[r2SCAN-L] Nb3Mo2Ru (space group Cmmm) (remark: doubtful: it includes the strain energy of another functional's geometry): formation energy = -0.22 eV/atom
[PBEsol] Cd5 O1 Se4 (space group I-4m2): formation energy = -0.61 eV/atom
[PBEsol] Cd1 Cs1 Gd1 Se3 (space group Cmcm): formation energy = -1.38 eV/atom
[PET-OMAD-S (machine-learned potential)] Sn2 Sr1 (space group C2/m): formation energy = -0.55 eV/atom
[BLYP] Ni3 Pt4 (space group R3), in the ferromagnetic phase (remark: doubtful: it includes the strain energy of another functional's geometry): formation energy = 0.00 eV/atom
[LDA] Ca1 Mg2 S3 (space group C2/m) (remark: doubtful: it includes the strain energy of another functional's geometry): formation energy = -1.83 eV/atom
[WC] Al2GaSb2As (space group I4mm) (remark: doubtful: it includes the strain energy of another functional's geometry): formation energy = -0.03 eV/atom
[HSE06] Ag2HgSiSe3Te (space group Cm): formation energy = -0.32 eV/atom
[SG4] Bi5 S4 Sb1 Te5 (space group P3m1) (remark: doubtful: it includes the strain energy of another functional's geometry): formation energy = -0.22 eV/atom
[r2SCAN+D3(BJ)] As2 B3 In3 N4 (space group Amm2): formation energy = 0.00 eV/atom
[HSE06] Fr3CuAg2Sb2 (space group C2/m): formation energy = -0.33 eV/atom
[LDA] Ag2 Al1 Ga1 Se4 (space group I-4) (remark: doubtful: it includes the strain energy of another functional's geometry): formation energy = -0.45 eV/atom
[PET-OMAD-S (machine-learned potential)] Cd3Be2Se5 (space group Imm2): formation energy = -0.62 eV/atom
[HSE06] As1 Ga5 P4 (space group R-3m) (remark: doubtful: it includes the strain energy of another functional's geometry): formation energy = -0.02 eV/atom
[HSE06] Ge1 Pb4 S4 Se1 (space group R3m): formation energy = -0.46 eV/atom
[MS-B86bl] Co5 Ni1 Pt4 (space group P3m1) (remark: doubtful: it includes the strain energy of another functional's geometry): formation energy = -0.04 eV/atom